Computed values

Formula  Symmetry  Functional  Remark  E$_{f}$ [eV atom⁻¹]
trigonal TaHfS₂Te₂  P3m1  MS-PBEl  doubtful: it includes the strain energy of another functional's geometry  -0.9
Co$_{3}$RuW$_{2}$  R-3m, #166  PET-OMat-S (machine-learned potential)  -  0.1
AlTl$_{8}$  I4/mmm, #139  mBEEF  -  0.1
In$_{2}$Ni$_{3}$PtZr$_{2}$  P-4m2, #115  BLYP  -  -0.5